According to MACE-MPA-0 (machine-learned potential), Y5Cu4Ga [P4/mmm] (at a pressure of 1 GPa) has a volume of 21 Å³/atom.

According to DFT (PBEsol), Li2HgSiS3Se [Cm] has a lowest zone-centre optic mode frequency (negative when imaginary) of 46.53 cm⁻¹, an ε∞ (isotropic average) of 6.025 and an isotropically averaged refractive index n(λ → ∞) of 2.455.

At the hybrid DFT (HSE06) level, Os2PO5 [I41/amd] shows a near-Fermi-level density of states (DOS, window half-width ≈ 0.4 eV) of 0.042 states/eV per atom.

At the rVV10 level, MnIrCoAl [P4/nmm] shows a bulk elastic modulus of 198 GPa.

At the DFT (r2SCAN) level, ZnTa2O6 [C2] (-1.2% isotropic strain within the (001) plane) shows a maximum first-shell bond length around oxygen of 2.171 Å and an εzz (z normal to the (001) plane) of 1.138 %.

At the hybrid DFT (HSE06) level, rhombohedral BiFeO3 [R3c] shows an a-axis lattice constant of 5.577 Å, a cell parameter along the c axis of 13.98 Å, a volumetric mass density of 8.277 g/cc, a mean NN distance of 2.002 Å, a distance from iron to the closest atom in its first coordination shell of 1.944 Å and a maximum first-shell bond length around iron of 2.130 Å. When it is measured, a = 5.58, c = 13.9 Å (rhombohedrally distorted perovskite R3c) and the density is 8.31 g/cm³ (polycrystal, pycnometer).

At the DFT (r2SCAN) level, NiAs-type PtSn [P63/mmc] shows a near-Fermi-level density of states (DOS, window half-width ≈ 0.2 eV) of 0.347 states/eV per atom, a ⟨vF⟩ of 10.30 10⁵ m/s, a Hill-averaged shear modulus GH of 48.54 GPa, an E_VRH of 131.1 GPa, an elastic stiffness constant C11 of 188.1 GPa and an elastic stiffness constant C12 of 134.5 GPa.

At the DFT (r2SCAN) level, CaCoIn [Pnma] (remark: doubtful: a missing or small moment may come from starting with too little spin, or none) shows a bulk elastic modulus of 67 GPa.

According to hybrid DFT (HSE06), Mn6ZnSn [Pm] (remark: doubtful: the cells may be in different spin or electronic states, so their differences needn't come from the stated change) has a net magnetic moment μ of 0.0 μB per atom.

According to PET-OMat-S+D3(BJ) (machine-learned potential), Sc3Ga2Al2N7 [R3m] (under uniaxial strain of +2.4% in the [11-20] direction) has a total energy per atom referenced to zero strain of 6.187 meV atom⁻¹ and a uniaxial tensile stress (negative in compression) of 8.250 GPa.

At the DFT (r2SCAN) level, InAl3NSb3 [Pmm2] shows a volume of 24 Å³/atom.

According to PBEsol+DMFT, Ba2RuZnO6 [Fm-3m] (remark: not the ground state) has a maximum PM-phase persistent d-shell moment of 1.342 μ_B, a highest instantaneous on-site magnetic moment of the d electrons of 2.059 μ_B and a quasiparticle mass renormalisation of 2.070.

According to PBEsol+SOC, TlSb2 [P6/mmm] has a near-Fermi-level density of states (DOS, window half-width ≈ 0.2 eV) of 0.507 states/eV per atom.

According to rVV10, TiPt3S3Se5 [P3m1] has a volumetric mass density of 7.332 g/cc, a mean NN distance of 2.516 Å, an a-axis lattice constant of 3.690 Å, a cell parameter along the c axis of 21.59 Å and a mean bond length between the Ti site and its 6 nearest neighbours of 2.608 Å.

At the SOGGA11 level, CaMn2P2 [I4/mmm] (in the ferromagnetic phase) (remark: doubtful: it includes the strain energy of another functional's geometry) shows a ΔHf of -0.8 eV/atom.

According to PET-OMat-S (machine-learned potential), Hf6RuRh [I4/mmm] has a Hill-averaged shear modulus GH of 58.56 GPa, an E_VRH of 152.9 GPa, an elastic stiffness constant C11 of 198.2 GPa, an elastic stiffness constant C12 of 101.0 GPa, an elastic stiffness constant C13 of 98.28 GPa and an elastic stiffness constant C33 of 187.9 GPa.

At the DFT (PBEsol) level, FeCu3 [I4/mmm] shows a bulk elastic modulus of 171 GPa.

At the MGGAC level, WMo3Se8 [P-6m2] (-3% biaxial strain in the (0001) plane, other dimensions held) shows an average electron effective mass of 0.48 m_e.

According to DFT (PBEsol), Mg3Zn4S5Se2 [R3m] has a volume of 21 Å³/atom.

According to DFT (PBEsol), Ta2Nb2MoP5 [P-6m2] (7% unlike-species pairs, P-6m2 ordering) has a volume of 15 Å³/atom.

According to SevenNet-0 (machine-learned potential), LiLa2NbO6 [P21/c] (+2.4% biaxial strain in the (001) plane) has a volume of 14 Å³/atom.

According to BEEF-vdW, Zr3NiGe2Si2 [Pmm2] (at a pressure of 5 GPa) has a volume of 17 Å³/atom.

At the hybrid DFT (HSE06) level, Ag3CuSe2 [R32] shows a theoretical band gap Eg of 0.5 eV.

According to DFT (LDA), Ca4Pt4Si3Ge [R3] has a ΔHf of -1.0 eV/atom.

At the CHGNet 0.3.0 (machine-learned potential) level, ZnB2SiO6 [R-3] shows a Hill-averaged shear modulus GH of 84.99 GPa, an E_VRH of 222.1 GPa, an elastic stiffness constant C11 of 445.0 GPa, an elastic stiffness constant C12 of 168.5 GPa, an elastic stiffness constant C13 of 98.71 GPa and an elastic stiffness constant C33 of 226.2 GPa.

At the DFT (PBEsol) level, DyFe3B2 [P6/mmm] shows a bulk elastic modulus of 196 GPa.

At the AM05 level, CoB [Pnma] shows a power reflection coefficient at 589 nm of 62.06 %, a refractive index at 589 nm of 2.857, a k (589 nm) of 3.905, a refractive index at 193 nm of 2.135 and a k (193 nm) of 1.964.

At the DFT (PBEsol) level, HgCdS2 [R3m] shows a ΔHf of -0.4 eV/atom.

According to r2SCAN+rVV10, Sc2InTe [P63/mmc] has a volume of 25 Å³/atom.

According to r2SCAN+D3(BJ), C2H8BrN [C2/m] (using the C2H8IN cell parameters) has a theoretical minimum vertical band gap of 5.199 eV.

According to DFT (PBEsol), Tl2CdSiS4 [I-42m] (using the Tl2CdGeS4 cell parameters) has an elastic stiffness constant C13 of 16.86 GPa, an elastic stiffness constant C33 of 93.79 GPa, an elastic stiffness constant C44 of 8.06 GPa, a Poisson's ratio (Hill) of 0.336, a longitudinal acoustic velocity (polycrystalline average) of 2.871 km s⁻¹ and a vt (polycrystal) of 1.428 km s⁻¹.

At the SevenNet-0 (machine-learned potential) level, TaRuPd4 [F-43m] (using the TaRuNi4 cell parameters) shows a Hill-averaged shear modulus GH of 66.04 GPa, an E_VRH of 191.3 GPa, an elastic stiffness constant C11 of 746.5 GPa, an elastic stiffness constant C12 of 551.9 GPa, an elastic stiffness constant C44 of 50.71 GPa and a Poisson's ratio (Hill) of 0.448.